Calculated properties

1. SnSi<sub>3</sub> (R3m), +1% uniaxial strain parallel to [11-20]: AM05 lowest optical phonon frequency at Γ (imaginary shown as negative) 76.17 cm-1
2. B<sub>4</sub>As<sub>3</sub>Sb (Cm): GGA-PBEsol cell volume per atom 14.7 A^3/atom
3. Ta<sub>3</sub>S<sub>4</sub> (C2/m), -1% uniaxial strain parallel to [100]: PET-OMat-S (machine-learned potential) cell volume per atom 17.5 A^3/atom
4. InGa2P2As (Imm2), +1.2% uniaxial strain along [100]: MACE-MPA-0 (machine-learned potential) cell volume per atom 23.8 A^3/atom
5. CrHfCN (R3m): MS2 (remark: not the ground state) magnetization M 0.65 μB per atom
6. LaAlTe<sub>3</sub> (I-4m2): PET-OMat-S+D3(BJ) (machine-learned potential) ΔH<sub>f</sub> -0.82 eV per atom
7. InScN2 (R3m): GGA-PBE Θ<sub>D</sub> (elastic) 412.9 K
8. Hf<sub>3</sub>Ni<sub>4</sub> (R-3): GGA-PBE electronic DOS in a window of about ±0.4 eV centered on the Fermi energy 0.672 states/eV per atom
9. rutile NbO2 (P42/mnm): DFT-LDA ρ 6.044 g cm⁻³, mean NN distance 1.998 Å, a-axis lattice constant 4.887 Å, c-axis lattice parameter 2.874 Å, mean distance d<sub>avg</sub> of the 6 nearest atoms from the Nb site 2.030 Å; vs expt.: density 5.9 g/cm³ (rutile type), a = 4.84 Å (rutile)
10. CaMg<sub>2</sub>Sb<sub>2</sub> (P-3m1), fixed CaMg<sub>2</sub>Bi<sub>2</sub> cell: GGA-PBEsol mean NN distance 2.972 Å, mean distance d<sub>avg</sub> of the 7 nearest atoms from the Sb site 3.074 Å
11. Ga<sub>3</sub>AlP<sub>3</sub>As (Cm), -3% uniaxial strain parallel to [010]: GFN1-xTB (tight binding) cell volume per atom 22.1 A^3/atom
12. Se (C2/m): DFT-LDA mean Fermi speed 6.120 10⁵ m/s